We ran MACE-MPA-0 (machine-learned potential) on the gallium scandium oxide GaScO3 [R3] and found that its bulk elastic modulus is 141 GPa. When Cu3Au-type MnPd3 is calculated with DFT (PBE), the net magnetization is 1.1 μ_B/atom. When the cadmium mercury zinc sulfide CdHgZn3S5 [R3m] ((0001)-plane biaxial strain: +1.6%) is calculated with PET-OMat-S (machine-learned potential), the strain energy is 3.880 meV per atom and the average in-plane stress (σ_xx + σ_yy)/2 (tensile > 0) is 1.673 GPa. When the tantalum niobium chromium nitride Ta2NbCrN4 [P3m1] ((0001)-plane biaxial strain: +3.6%) is calculated with r2SCAN meta-GGA (remark: doubtful), the calculated electronic band gap is 0.0 eV. We ran HSE06@PBE on the cesium lithium selenide Cs5LiSe3 [P-62m] (at 2 GPa) and found that its calculated electronic band gap is 2.2 eV. We ran DFT (PBE) on the Sr-Co-Cu-Cd compound Sr3Co3Cu5Cd4 [P63mc] and found that its cell volume per atom is 20 Å3/atom. When Si2Ge2SSe7 [Cm] is calculated with vdW-DF-cx, the formation enthalpy is -0.3 eV/atom. When fluorite CdF2 [Fm-3m] ((111)-plane biaxial strain: +1%) is calculated with DFT (PBE), the strain energy is 0.519 meV per atom and the average in-plane stress (σ_xx + σ_yy)/2 (tensile > 0) is 0.822 GPa. We ran DFT (PBE) on ZrTe [P-6m2] (-0.75% biaxial strain in the (0001) plane) and found that its softest optical mode frequency at q = 0 (negative if unstable) is 198.3 cm-1. When Al2CS [R3m] ((0001)-plane biaxial strain: -1.2%) is calculated with MACE-MPA-0 (machine-learned potential), the strain energy is 4.338 meV per atom and the average in-plane stress (σ_xx + σ_yy)/2 (tensile > 0) is -3.796 GPa. When a two-dimensional (2D) nanosheet of BiSbSe3 (biaxially strained in plane by +3%) is calculated with DFT (PBE), the ionization energy is 5.7 eV. We ran PET-MAD-S 1.6 (machine-learned potential) on GaAl2PAs2 [P3m1] ((0001)-plane biaxial strain: -2.4%) and found that its strain energy is 13.62 meV per atom and its average in-plane stress (σ_xx + σ_yy)/2 (tensile > 0) is -4.274 GPa.